Calculated properties

TlCuMnS2 in P4/nmm was studied in DFT (r2SCAN), where its density ρ equals 5.94 g/cm^3, its energy above the convex hull of competing phases equals 72 meV atom⁻¹, its E_coh equals 3.63 eV per atom and its DOS at the Fermi level equals 0.43 per eV per atom.